DFT results

Formula; Symmetry; Method; Result
Cr2XeF10; P-1, triclinic; r2SCAN+U+rVV10; "average net Bader charge per Cr atom 2.32 e; average net Bader charge per Xe atom 1.30 e; average net Bader charge per F atom -0.59 e"
C15H14O3; Pc, monoclinic; r2SCAN+rVV10; "average net Bader charge per C atom 0.17 e; average net Bader charge per H atom 0.06 e; average net Bader charge per O atom -1.16 e"
strontium scandium gallium oxide (Sr2ScGaO5); Cmc2_1, orthorhombic; r2SCAN meta-GGA; "average net Bader charge per Sr atom 1.59 e; average net Bader charge per Sc atom 2.03 e; average net Bader charge per Ga atom 1.85 e; average net Bader charge per O atom -1.41 e"
Ag4Au2In; C2/m; r2SCAN meta-GGA; "average net Bader charge per Ag atom 0.06 e; average net Bader charge per Au atom -0.43 e; average net Bader charge per In atom 0.62 e"
Ca2Cu(PO4)2; C2/m, monoclinic; r2SCAN+U; "average net Bader charge per Ca atom 1.67 e; average net Bader charge per Cu atom 1.27 e; average net Bader charge per P atom 3.86 e; average net Bader charge per O atom -1.54 e"
Sr6Ga5N; R-3c; r2SCAN meta-GGA; "average net Bader charge per Sr atom 1.29 e; average net Bader charge per Ga atom -1.14 e; average net Bader charge per N atom -2.03 e"
Cs2PtF6; Fm-3m; r2SCAN meta-GGA; "average net Bader charge per Cs atom 0.94 e; average net Bader charge per Pt atom 1.98 e; average net Bader charge per F atom -0.64 e"
La2Fe3IrGe4; P-4m2; r2SCAN meta-GGA; "average net Bader charge per La atom 1.52 e; average net Bader charge per Fe atom 0.23 e; average net Bader charge per Ir atom -1.14 e; average net Bader charge per Ge atom -0.65 e"
scandium gold telluride (Sc7Au2Te2); Imm2, orthorhombic; r2SCAN meta-GGA; "average net Bader charge per Sc atom 1.36 e; average net Bader charge per Au atom -3.02 e; average net Bader charge per Te atom -1.75 e"
lanthanum platinum oxide (La2Pt2O5); P4_2/m, tetragonal; r2SCAN meta-GGA; "average net Bader charge per La atom 2.12 e; average net Bader charge per Pt atom 0.75 e; average net Bader charge per O atom -1.15 e"
strontium copper germanide (Sr2CuGe); P2_1/m, monoclinic; r2SCAN meta-GGA; "average net Bader charge per Sr atom 1.28 e; average net Bader charge per Cu atom -0.95 e; average net Bader charge per Ge atom -1.60 e"
Sc3Mg intermetallic; P4/mmm, tetragonal; r2SCAN meta-GGA; average net Bader charge per Mg atom -0.73 e
Na2Ni3(PO4)2(OH)2; C2/m, monoclinic; r2SCAN+U; "average net Bader charge per Na atom 0.90 e; average net Bader charge per Ni atom 1.38 e; average net Bader charge per H atom 0.64 e; average net Bader charge per P atom 3.85 e; average net Bader charge per O atom -1.49 e"
Y2FeNiSi4; Amm2; r2SCAN meta-GGA; "average net Bader charge per Y atom 1.69 e; average net Bader charge per Fe atom -0.69 e; average net Bader charge per Ni atom -0.97 e; average net Bader charge per Si atom -0.43 e"
CuAu2GeSe4; I-4; r2SCAN meta-GGA; "average net Bader charge per Cu atom 0.46 e; average net Bader charge per Au atom 0.07 e; average net Bader charge per Ge atom 0.93 e; average net Bader charge per Se atom -0.38 e"
Hg3HfTe2F6; P-3m1, trigonal; r2SCAN+rVV10; "average net Bader charge per Hg atom 0.40 e; average net Bader charge per Hf atom 2.90 e; average net Bader charge per Te atom 0.30 e; average net Bader charge per F atom -0.78 e"